## monoclinic hafnium dioxide, Y–H complex (Y_Hf–H_i), C1 geometry, q = 0
PBEsol at r2SCAN's lattice results
H–O bond length at the defect: 0.997 Å
d(H···O) from the defect H to the closest acceptor it faces: 1.828 Å

## (111) face of TiN with a complete NH adlayer in the bulk-continuation nitrogen sites, reaction N-H* + MoO2Cl2 → N-MoO2Cl* + HCl, slab cell with a surface area of 0.93 nm²
r2SCAN+rVV10 results
d_TS(H–Cl) of the bond formed in the reaction: 1.52 Å
d_TS(Mo–N) of the bond formed in the reaction: 1.97 Å
d_TS(N–H) of the bond cleaved in the reaction: 1.52 Å
lower limit of the transition-state imaginary frequency: 922 cm^-1

## gas-phase dissociative ionization e⁻ + Ru(chd)(CO) → Ru(chd) + CO⁺ + 2 e⁻, chd: 1,3-cyclohexadiene
ωB97M-V//ωB97X-D3(BJ) results
remark: not checked against measurements
thermodynamic threshold (T = 0 K): 16.32 eV

## gas-phase dissociative ionization e⁻ + AsCl2(NHMe) → AsCl(NHMe)⁺ + Cl + 2 e⁻
r2SCAN-D4//ωB97X-D3(BJ) results
remark: not checked against measurements
thermodynamic threshold (T = 0 K): 10.39 eV

## LuZn3 (Pnma), at the r2SCAN equilibrium geometry, lattice constants ordered b < a < c
PBEsol + Boltzmann transport with a constant mean free path results
remark: not checked against measurements
transverse orbital magnetoresistance Δρ/ρ at Bλ = 100 T nm (averaged over three axes): 2.8 %
transverse orbital magnetoresistance Δρ/ρ at Bλ = 1000 T nm (averaged over three axes): 56 %
orbital magnetoresistance with field parallel to current (average of three axes, B times mean free path = 100 T nm): 0.88 %
orbital magnetoresistance with field parallel to current (average of three axes, B times mean free path = 1000 T nm): 15 %

## cleavage of the Si–C bond in Si(OH)2F-CH2SiH3 (model cluster for SiC or SiCO) by aqueous F⁻, 3 extra explicit H2O, [etchant] = 1 M, associative pathway
DLPNO-CCSD(T)/CBS//B3LYP-D4 plus ωB97M-V/SMD solvation results
remark: this method missed its lab check
Δ‡G at 25 °C (greatest increase from the reactants or any preceding local minimum): 144.7 kJ/mol
per-bond log10 TST rate (rate in s⁻¹) for 1 M etchant at T = 25 °C: -12.6

## a-InGaZnO (In:Ga:Zn = 5:1:6), Zn atom (bonded to 5 O; to 4 O without the defect; 3.80 Å from the defect) at an O vacancy holding one H (charge -1; as H on metal; the missing O was bonded to 2 In and 2 Zn; nearest metals In at 1.6 Å, In at 1.9 Å, In at 2.5 Å, Zn at 2.5 Å and Zn at 2.8 Å)
r²SCAN results
remark: not checked against measurements; a learned potential made the glass; it may ionize in a larger cell; metals trap two of the electrons, and in HSE06 such forms are almost never as stable as charge +1; includes a lasting rearrangement of the glass; without the cell's charged background, about 0.2 eV higher per unit of positive charge; with the core hole its sign may differ
initial-state Zn 1s core-level binding energy shift relative to the Zn average in the defect-free film: -0.21 eV
initial-state Zn 1s core-level binding energy shift relative to the same atom in the defect-free structure: -0.13 eV

## N adsorbed on clean Ni(100), coverage 8.3 nm⁻², reaction 1/2 N2(g) → N(surface), A = 0.96 nm² per surface cell
r2SCAN+rVV10 results
remark: this method missed its lab check; its electronic state is in doubt
mean differential reaction energy over the range from zero to this coverage: -1.03 eV
mean reaction energy between 4.2 nm⁻² and this coverage: -0.87 eV

## freestanding (100)-oriented film of θ-phase Al2O3 (C2/m, 3 cation layers thick), indexing cell: 11.8 × 2.9 × 5.6 Å, adsorbates: none
r2SCAN+rVV10 results
remark: not checked against measurements
average cation Bader charge in cation layer 1 (counted from the surface with the higher vacuum level): 2.49 e
average cation Bader charge in cation layer 2 (counted from the surface with the higher vacuum level): 2.50 e
average cation Bader charge in cation layer 3 (counted from the surface with the higher vacuum level): 2.50 e

## a-InGaZnO (In:Ga:Zn = 4:2:3), quenched structure 6, no defects
LAK ΔSCF on r2SCAN geometries results
remark: such values missed their lab check; a learned potential made the glass
Δ(ΔBE) vs. crystalline In2O3 (mean O 1s BE minus mean In 3d BE): 0.10 eV
shift in the mean binding-energy separation (O 1s minus Ga 2p) with respect to crystalline β-Ga2O3: -0.24 eV
Δ(ΔBE) vs. crystalline ZnO (mean O 1s BE minus mean Zn 2p BE): -0.21 eV

## gaseous Bi(NMe2)⁻, doublet, anion of: (dimethylamido)bismuth
ωB97X-D3(BJ) results
energy of zero-point vibrations: 2.186 eV

## bcc W(110)–fcc Cu(111) heterointerface (interfacial O, Γ = 3 atoms/nm²), bottom-up sequence, lattice matching 14:18 (surface cells), largest strain 1.3%, in-plane rotation of close-packed rows 6° per successive crystal
LAK + Landauer transport results
remark: the same calculation in r2SCAN missed its lab check on sharp joins of pure metals; an idealized interface
area-normalized resistance: 1.99 fΩ m²
mean reflection coefficient for electrons arriving from the bottom W layer: 54.7 %
electron reflection coefficient R (mean), top Cu side incidence: 71.6 %
ballistic Landauer conductance per unit area: 0.3171 ×10¹⁵ S/m²

## Ga2O3 (gallia) (C2/m), isostructural with β-Ga2O3, b < c < a setting, β = 104°, uniaxial deformation normal to (100) without Poisson relaxation
GGA-PBEsol results
remark: past the first instability in r2SCAN
true tensile stress σ at ε = 9%: 13.7 GPa
true tensile stress σ at ε = 10.5%: 13.3 GPa
true tensile stress σ at ε = 12%: 10.6 GPa

## gaseous MgCp(NHMe), name: (cyclopentadienyl)(methylamido)magnesium
ωB97M-V without VV10//ωB97X-D3(BJ) results
remark: not checked against measurements
α_iso (static, electronic): 14.3 Å³

## bare Cr2O3(01-12), reaction Cr(hfac)2* + Hhfac(g) → Cr(hfac)3* + H* (on O) at a top Cr atom (originally bonded to 5 O), 1.32 nm² cell
RPBE//r2SCAN+rVV10 results
remark: not checked against measurements; a state may be metastable; crowded by its periodic images
ligand-uptake reaction energy: 0.83 eV

## α-quartz SiO2 (P3221), P on O's site, charge +1, spin 1, about C1 symmetry
PBEsol on HSE06 geometries results
remark: the ground state is unsure
total spin population on the O atoms: 0.43 electrons
total spin population on the P atoms: 1.46 electrons
total spin population on the Si atoms: 0.11 electrons